Calculated properties

| Compound | Space group | System | Method | Remark | Result |
|---|---|---|---|---|---|
| hexagonal UIrSn | P-62m, hexagonal | (10-10) slab, 6.3-Å-thick slab | DFT (r2SCAN) | - | calculated band gap E<sub>g</sub> 0.00 eV |
| trigonal CdIn<sub>15</sub>Se<sub>16</sub> | P3m1, trigonal | - | optB86b-vdW | doubtful: the moment doesn't fit the electron count, so bands are partly filled on this k-mesh | calculated energy of the lowest unoccupied state relative to the highest occupied state 0.000 eV |
| tetragonal RbMgBi | P4/nmm, tetragonal | (100) slab, 4.9-Å-thick slab | hybrid DFT (HSE06) | - | calculated direct band gap 1.201 eV |
| monoclinic LaCu<sub>2</sub>Bi<sub>2</sub>S<sub>2</sub>O<sub>4</sub> | C2/m, monoclinic | B replacing S, 1 of 8 replaced | HSE06+D3(BJ) | - | DOS near E<sub>F</sub> (about ±0.4 eV) 0.131 states/eV per atom |
| monoclinic nickel oxalate (NiC<sub>2</sub>O<sub>4</sub>) | P2<sub>1</sub>/c, monoclinic | neutral missing C atom, calculated in a cell of 28 atoms | DFT (LDA) | not the ground state | calculated energy of the lowest unoccupied state relative to the highest occupied state 0.212 eV |
| rhombohedral Ti<sub>2</sub>NAs | R3m, rhombohedral | (11-20) slab, 7.8-Å-thick slab | DFT (PBEsol) | - | DOS near E<sub>F</sub> (about ±0.2 eV) 0.501 states/eV per atom |
| cubic Y<sub>6</sub>Al<sub>2</sub>N | Fm-3m, cubic | neutral H interstitial, calculated in a cell of 36 atoms | HISS | - | DOS near E<sub>F</sub> (about ±0.4 eV) 0.699 states/eV per atom |
| triclinic ordered PdSe<sub>0.5</sub>Te<sub>1.25</sub>S<sub>0.25</sub> | P1, triclinic | - | rVV10 | - | DOS near E<sub>F</sub> (about ±0.4 eV) 0.607 states/eV per atom |
| α-niobium dioxide | - | neutral missing O atom (site 3 of 4), 48-atom host supercell, O-rich regime | DFT (LDA) | doubtful: it includes the strain energy of another functional's geometry | formation enthalpy 6.91 eV |
| cubic ReAl<sub>12</sub> | Im-3, cubic | (001) slab, 7.5-Å-thick slab | PET-OMAD-S (machine-learned potential) | - | surface energy γ 1.21 J/m2 |
| K<sub>2</sub>CdGeSe<sub>4</sub> | - | film with its surfaces parallel to the (100) planes, with a thickness of about 8 Å, orientation given in the ordered crystal's own axes | DFT (r2SCAN) | - | E<sub>vac</sub> − E<sub>CBM</sub> 3.73 eV |
| SrCaZnP2 | Cmc21 | - | MACE-MPA-0+D3(BJ) (machine-learned potential) | - | atomic volume 22.3 Å^3/atom |